{"formula": "(101) surface of α-cristobalite SiO2 with 4.9 Q³ silanols/nm²", "case": "band of the bend of OH bonded to Si (mixed with the Si-O stretch of OH bonded to Si; motion of the slab's own bonds; one mode per cell) at the reacting site after the step O-HfBr3* + H → O-HfBr2* + HBr (earlier: HfBr4 binds at O-H and loses Br as HBr), in-plane cell area of 1.6 nm²", "xc": "rev-vdW-DF2", "remark": "not checked against measurements; the product may have lower forms", "absolute IR intensity A per cell (E-field perpendicular to the surface) [km/mol]": 0.0}
{"formula": "OH/H-terminated Si(100)-(2×1) (one of each per dimer, all OH on the same side of the dimer row)", "case": "band of the bend of OH bonded to Si (mixed with the Si-O stretch of OH bonded to Si; motion of the slab's own bonds; 4 modes per cell), in-plane cell area of 1.2 nm²", "xc": "PBEsol", "remark": "not checked against measurements; rough, from few k-points", "integrated IR absorption intensity per cell, summed over both in-plane polarisations [km/mol]": 450}